[r2SCAN] alumotantite (TaAlO₄): Wulff shape elongation = 1.07, flatness of the crystal's equilibrium form = 1.017, area fraction of the dominant facet family in the Wulff shape = 28 %, weighted surface energy of the Wulff shape = 1.43 J/m², formation energy E_f of 5 nm NPs = -3.093 eV atom⁻¹, ECS sphericity = 0.93
[r2SCAN] ordered Hg₀.₂₅Zn₀.₇₅Te(1 0 2) surface (I-42m): surface energy = 0.27 J/m²
[r²SCAN+rVV10] PtCs₂Se₂ (Immm): net spin moment = 0.00 Bohr magnetons per atom
[r2SCAN] CoAl24B7N32 (P1): computed bandgap energy = 0.58 eV
[r²SCAN+rVV10] Pt₈V (I4/mmm): mean atomic volume = 14.8 Å³/atom
[RPBE] In₆Ni₄Dy(1 1 0) surface (I-42m): DFT (RPBE) adsorption energy for H* = -0.54 eV, adsorption energy of OH calculated with the RPBE functional = -1.03 eV, DFT-RPBE adsorption energy of atomic hydrogen minus that of OH = 0.49 eV
[r2SCAN] CuCr2Te4 (Fd-3m), (311) surface: surface energy = 0.62 J/m²
[r2SCAN] Zr₆CO(10-14) surface (R32): surface energy = 1.93 J/m²